At the LAK on r²SCAN geometries level, an O atom (neighbours Ga at 1.93 Å (which has 5 O), Zn at 1.93 Å (5 O), Zn at 1.96 Å (3 O), In at 2.54 Å (6 O); 2.88 Å from the defect) at interstitial H (charge -1; as H on metal; nearest metals Zn at 1.6 Å, Zn at 1.7 Å, In at 3.2 Å, In at 3.2 Å and Ga at 3.3 Å) in amorphous form of InGaZnO4 (remark: such values missed their lab check; a learned potential made the glass; usually not the lowest form at this charge; the sign means little, as η is near 1) shows a ¹⁷O C_Q of 1.26 MHz and an asymmetry parameter η of the electric field gradient tensor of 0.97.